SiMe2(NMe2)2 adsorbed on Ru(0001), with a full layer of H in fcc hollows, coverage 0.99 per nm², reacted: SiC6H19N2 (with H from the surface, unbound)
functional: rev-vdW-DF2
remark: not checked against measurements; other products may be lower
E_ads for reactive adsorption from the gas phase (negative if exothermic): -0.72 eV

Cu-Al compound CuAl [C2/m, monoclinic], (111)-oriented surface, outer planes as cut: Cu2/Al/Al/Cu at depths of 0.0/0.3/0.4/1.1 Å, axes: 12.1 × 4.1 × 6.9 Å
functional: rev-vdW-DF2
remark: not checked against measurements
workfunction: 4.62 eV

the reaction Al(hfac)Cl* → AlCl* + hfac* on Al-terminated θ-CuAl2(001), hfac: hexafluoroacetylacetonate
functional: optB88-vdW//rev-vdW-DF2
remark: the same calculation in rev-vdW-DF2 missed its lab check; DFT didn't follow the whole path
E_a from the adsorbed reactant: 0.83 eV

electron-impact cracking of PH2(NH2) gas to PH(NH2)⁺ + H + 2e⁻
functional: CCSD(T)//ωB97X-D3(BJ)
remark: not checked against measurements
thermochemical reaction threshold ΔE(0 K): 10.52 eV

m-hafnium(IV) oxide, substitutional Ni on the Hf site, charge 0, spin 1, about C1 symmetry, nucleus: Ni with 6 O at 1.86 to 2.18 Å, part of the defect and with the most spin
functional: hybrid DFT (HSE06)
remark: transition-metal guests' couplings missed their lab check; the ground state is unsure; much of the isotropic part may be the PAW potential's error; the orbital term is left out, and may be large
nickel-61 hyperfine coupling tensor eigenvalue closest to zero: -45.6 MHz
⁶¹Ni A-tensor principal value (middle by magnitude): 50.8 MHz
largest-magnitude eigenvalue of the nickel-61 hyperfine coupling tensor: 61.3 MHz
⁶¹Ni core-polarisation contact hyperfine term: 51.5 MHz

an isolated pair of neutral Fe and Pd atoms, lowest electronic state found, head-on collision, by centre-of-mass energy
functional: scalar-relativistic MP2
remark: not checked against measurements; less sure, as one determinant describes the pair poorly; far from CCSD(T), as second order isn't enough
r_min at 10 eV: 1.499 angstrom

low-density amorphous SiO2, one N2 molecule, most stable location in one simulation box, center-to-nearest-atom distance in undisturbed glass: 3.28 Å, shortest contact: N···O 3.17 Å
functional: r2SCAN+rVV10
remark: not checked against measurements; the glass is a bond-switching model
solution energy (relative to the free gas, negative if bound): -0.24 eV
ZPE term in the dissolution energy: 0.02 eV

zincblende indium monophosphide [F-43m, cubic], In vacancy, charge -2, spin 1/2, about C3v symmetry, nucleus: P with 3 In at 2.56 Å, with the most spin
functional: hybrid DFT (HSE06)
integrated spin magnetization in the atom's Voronoi volume: 0.751 electrons
N_s↑ − N_s↓ in the atom's PAW sphere: 0.022 electrons
N_p↑ − N_p↓ in the atom's PAW sphere: 0.373 electrons
N_d↑ − N_d↓ in the atom's PAW sphere: -0.001 electrons

a-InGaZnO4 (cooling rate 3 K/ps), O atom (of those within 4 Å) whose 1s level changes most at an O vacancy holding one H (charge +1)
functional: HSE06 on r2SCAN geometries
remark: such values missed their lab check; a learned potential made the glass; some sites include a lasting rearrangement of the glass
21-site mean of the magnitude of C_Q = eQV_zz/h for O-17: 3.80 MHz
smallest absolute ¹⁷O quadrupole coupling constant C_Q among 21 sites: 1.85 MHz
¹⁷O NMR quadrupolar coupling magnitude abs(C_Q), highest of 21 sites: 6.49 MHz
standard deviation (1σ) of the magnitude of the ¹⁷O quadrupolar coupling constant C_Q over 21 sites: 1.28 MHz
mean absolute nuclear quadrupole coupling constant C_Q of oxygen-17 across the 3 sites bonded to 2 indium and 1 gallium neighbours: 3.97 MHz
mean absolute nuclear quadrupole coupling constant C_Q of oxygen-17 across the 3 sites bonded to 1 indium and 2 gallium neighbours: 5.21 MHz

the aqueous cleavage of the Zr-N bond of Zr(OH)3-NHZr(OH)3 (a cluster model of the oxidised surface of a nitride of Zr) by OH⁻, 3 further explicit waters, etchant at 1 mol/L, hydrolysis
functional: r2SCAN-D4/SMD//B3LYP-D4
remark: this method missed its lab check; includes the metal's uptake of water; the metal may hold too few waters; forms with a further bridge, which can be much lower, were left out
G_rel of the reactant complex (RC) at 25 °C, with the infinitely separated reactants set to zero: -151.4 kJ mol⁻¹
G(product complex) − G(separated reactants) at 25 °C: -184.6 kJ mol⁻¹

uncovered (110) face of molybdenum, C atom (in CO; bonded to O, and to 3 Mo of the surface; one of 2 alike) of the adsorbed product of the step W(CO)5* → W(CO)4* + CO* (earlier: W(CO)6 dissociates at its bond to CO), surface coverage 0.89 nm⁻²
functional: r2SCAN+rVV10
remark: the product may have lower forms
interatomic distance between bonded C and O atoms: 1.26 angstrom
shortest C–Mo_surf bond distance: 1.95 angstrom
maximum bond length r_max(C–Mo_surf): 2.34 angstrom
Δz above the uppermost heavy atom of the adsorbate-free surface: 1.4 angstrom

rutile germanium(IV) oxide [P42/mnm, tetragonal], O vacancy, charge +1, spin 1/2, about C2v symmetry, nucleus: Ge with 5 O at 1.82 to 1.90 Å, with the most spin, mean of 2 alike
functional: r2SCAN on HSE06 geometries
remark: this charge is never the stable one; the isotropic part lacks core polarization
isotropic component of the germanium-73 hyperfine tensor: -188 MHz
⁷³Ge axial hyperfine parameter b (defined by A∥ = a + 2b): -6.35 MHz

amorphous indium gallium zinc oxide with an atomic ratio of In:Ga:Zn = 5:1:6, Zn atom (bonded to 4 O; 3.39 Å from the defect) at interstitial H (charge -1; as H on metal; nearest metals Zn at 1.9 Å, In at 2.0 Å, In at 2.2 Å, Zn at 3.2 Å and Ga at 3.3 Å)
functional: LAK on r2SCAN geometries
remark: such values missed their lab check; a learned potential made the glass; usually not the lowest form at this charge
⁶⁷Zn quadrupolar coupling constant C_Q: 17.3 MHz

alpha-dibismuth tritelluride, B interstitial
functional: hybrid DFT (HSE06)
remark: a lower state may be missing; spin-orbit coupling matters here, and is left out; this method missed its lab check
transition level (+/3+) above E_v: 0.46 eV
transition level (+/3+) below E_c: 0.37 eV

gaseous RuMeCl2⁻, triplet, anion of: dichloro(methyl)ruthenium
functional: ωB97X-D3(BJ)
minimum stockholder (Hirshfeld) spin population at an individual Cl atom: 0.07
highest Hirshfeld spin population among the chlorine atoms: 0.09

theta-Al2O3 (100) slab model (space group C2/m, 5 cation layers, no substrate), indexed with a = 11.8 Å, b = 2.9 Å, c = 5.6 Å, no adsorbates
functional: r2SCAN+rVV10
remark: not checked against measurements; the k-mesh can miss a band edge
ionisation energy on the higher-vacuum-level side: 8.52 eV
surface ionization potential on the side where the vacuum level lies lower: 5.90 eV
electron affinity referenced to the higher of the slab's two vacuum levels: 4.52 eV
electron affinity relative to the lower of the film's two vacuum levels: 1.90 eV
calculated band gap (counting any surface states): 4.00 eV

gas-phase dissociative electron attachment e⁻ + Ru(EtCp)Me(CO) → Ru(EtCp)(CO) + CH3⁻
functional: ωB97M-V//ωB97X-D3(BJ)
remark: not checked against measurements
thermochemical reaction threshold ΔE(0 K): 2.47 eV

fluorinated β-Ga2O3(010) with 11.6×10¹⁴ F/cm², ligand transfer F* + Al(CH3)3 → CH3* + AlF(CH3)2, which hands CH3 to a top Ga atom (originally bonded to 3 F and 2 O), 1.37 nm² surface cell
functional: rev-vdW-DF2//r2SCAN+rVV10
remark: not checked against measurements; a ligand has nearly transferred in the adsorbed state; the surface is metastable, as it has a lower form
E_ads before reaction (negative = bound): -2.13 eV

O vacancy near the interface of SiO2 on Si(001) under 1.5% biaxial tension, distance to interface 1 = 2.7 Å, in a-SiO2, Si coordination number 2
functional: HISS
remark: one site in one model; one charge is only metastable; the same calculation in HSE06 missed its lab check
+1/0 CTL with respect to the VBM of Si: -3.02 eV

aqueous half-reaction [CuF(H2O)5]⁺ + e⁻ ⇌ [CuF(H2O)2] + 3 H2O
functional: ωB97M-V/C-PCM//B3LYP-D4 with no outer waters and a literature proton hydration energy
remark: the same calculation in ωB97M-V/SMD missed its lab check
standard half-cell reduction potential versus SHE: 0.54 V

the aqueous cleavage of the Si-N bond of Si(NH2)3-N(SiH3)2 (a cluster model of silicon nitride) by water (helped by NH3), 3 further explicit waters, etchant at 1 mol/L, associative path
functional: ωB97M-V/SMD//B3LYP-D4
remark: this method missed its lab check; the change with temperature is unreliable; ωB97M-V's Si-N barriers are far below those from measured etch rates
Gibbs free energy barrier at 80 °C (largest rise from the reactants or any preceding minimum): 89.6 kJ mol⁻¹
decadic logarithm of the Eyring–Polanyi rate per bond in s⁻¹ at 80 °C with etchant at 1 mol dm⁻³: -0.4

β-ZrF4(-111) slab, reaction Zr(HCOO)* + F* + HCOOH(g) → Zr(HCOO)2* + HF(g) at a top Zr atom (originally bonded to 6 F), 1.80 nm² surface cell
functional: r2SCAN+rVV10
remark: not checked against measurements
ΔE of ligand uptake: 0.02 eV

isolated neutral Ir–Pt diatomic system, lowest electronic state located, positive if the negative end points away from Pt
functional: scalar-relativistic r2SCAN
permanent dipole moment (PDM) at R = 1 Å: -0.65 D
permanent dipole moment (PDM) at R = 1.1 Å: -0.57 D
permanent dipole moment (PDM) at R = 1.2 Å: 0.25 D
permanent dipole moment (PDM) at R = 1.3 Å: -0.46 D
permanent dipole moment (PDM) at R = 1.4 Å: -0.29 D
permanent dipole moment (PDM) at R = 1.5 Å: 0.23 D

clean Si0.5Ge0.5(100)-p(2×2) with buckled dimers and adsorbed ClF3, coverage 0.82 per nm², reacted: split into Cl (on Ge) and 3 × F (on Si), 3 Cl-F bonds opened
functional: r2SCAN+rVV10
remark: one random arrangement of the alloy
shortest interfacial Cl-Ge bond, adsorbate Cl to substrate Ge: 2.17 angstrom
shortest interfacial F-Si bond, adsorbate F to substrate Si: 1.60 angstrom

N vacancy in the near-interface region of Si3N4 on polar-face GaN, 3.3 Å into the GaN from interface 2, the N face, (000-1), of GaN against Si3N4, total charge +2, reaction: H in the N vacancy → the vacancy + H on a nearby anion
functional: hybrid DFT (HSE06)
remark: one path at one site in one model; not checked against measurements
energy of reaction (final minus initial state): -0.64 eV

gaseous Si(SiMe3)Cl3, name: trichloro(trimethylsilyl)silane
functional: B2GP-PLYP-D3(BJ)//ωB97X-D3(BJ)
first vertical ionization energy: 9.70 eV
adiabatic ionisation energy: 8.82 eV

O interstitial in a TaN(001)-electroded amorphous HfO2 stack with 4.8 extra O atoms per nm² of area, at a depth of 3.2 Å into the electrode from interface 1, 8.0×10¹³ cm⁻²
functional: hybrid DFT (HSE06)
remark: one site in one model; includes a wider rearrangement of the stack; only its sign was checked against measurements
ΔΦ_B,n (> 0 when the effective work function increases): 0.03 eV

gaseous CClBr2, name: dibromochloromethyl radical
functional: ωB97M-V//ωB97X-D3(BJ)
adiabatic ionisation energy: 7.84 eV

amorphous indium gallium zinc oxide with an atomic ratio of In:Ga:Zn = 1:3:2, O atom (bonded to 1 In, 1 Ga and 1 Zn; 3.36 Å from the defect) at an O vacancy (charge +2; the missing O was bonded to 2 In and 1 Ga; nearest metals Ga at 2.0 Å, Ga at 2.4 Å, In at 2.4 Å, In at 3.0 Å and Ga at 3.0 Å)
functional: LAK on r2SCAN geometries
remark: such values missed their lab check; a learned potential made the glass; includes a lasting rearrangement of the glass
¹⁷O quadrupole coupling constant (C_Q): 5.38 MHz

the reaction Al(CH3CH(CH2)CH3)F2* → Al(CH3CH(CH2)CH3)F* + F* on Al-terminated γ-TiAl(110)
functional: rev-vdW-DF2
remark: this method missed its lab check
E_a from the adsorbed reactant: 0.62 eV
saddle-point energy with respect to the gaseous reactant: -1.42 eV

perovskite SrTiO3 with 1 Sr replaced by Ba in a supercell of 4 formula units, (001) film at -2% biaxial strain, space group Cmm2, pseudocubic axes a ≤ b, single domain at 0 K and fixed strain
functional: DFT (PBEsol)
remark: the same calculation in r2SCAN+rVV10 missed its lab check; for one orientation of the dopants; the cell is polar, so this may be a frozen ferroelectric's response; omits the quantum motion that keeps real SrTiO3 non-polar
average total (electronic + ionic) dielectric constant: 103
out-of-plane ε(0): 49.2
static dielectric constant along a: 113
static relative permittivity along the b axis: 146
static relative permittivity along the c axis: 49.2

diamond cubic elemental silicon, Ni interstitial, neutral charge state
functional: PBEsol (partly with r2SCAN force constants) + T-matrix and Boltzmann transport
remark: the same calculation in r2SCAN missed its lab check; rough, as an atom is too loosely held to be harmonic
defect concentration at which κ_latt(300 K) is 10% below its defect-free value: 4.2e+18 per cm³
defect concentration at which κ_latt(300 K) is 50% below its defect-free value: 8.9e+19 per cm³